DFT results

When the initial uptake of tricarbonyl(trimethylenemethane)ruthenium after the inhibitor (dimethylamino)trimethylsilane (100 Pa; a full layer wherever it stays) on TiN(111), with a full layer of F in the places of the next N versus amorphous SiO2 with 4.1 OH per nm² (10 Pa precursor partial pressure) is calculated with transition-state theory on rev-vdW-DF2//r²SCAN+rVV10 (no better than guessing on published processes) (remark: this method missed its lab check on sticking probabilities; first steps on ideal surfaces, not a film's selectivity; one patch of a glass that a learned potential made; the limits are for a further step that takes 1 s or no time; the reference surface relaxed to a lower form; the slab has a lower form; this approach missed its lab check on selectivity; uptake on F-covered TiN may be too high; uptake on SiO2 is rough), the lower limit of log10 of the uptake rate on F-covered TiN over that on SiO2 (150 °C) is 13.8, the lower limit of log10 of the uptake rate on F-covered TiN over that on SiO2 (250 °C) is 11.7, the upper limit of log10 of the uptake rate on F-covered TiN over that on SiO2 (150 °C) is 19.1 and the upper limit of log10 of the uptake rate on F-covered TiN over that on SiO2 (250 °C) is 17.2.